First-principles data

UppASD on a fit to orders in HSE06 gives FeO4Os [Pnc2, No. 30] a Néel temperature that the spin dynamics takes of 1139 K and a frequency of the highest magnons at 300 K of 48.5 THz. UppASD on a fit to orders in HSE06 predicts that cobalt(III) fluoride [C2/c, No. 15] has a Néel temperature that the spin dynamics takes of 475 K, a frequency of the highest magnons at 300 K of 11.5 THz and a width of the highest magnons' line at 300 K of 1.7 THz.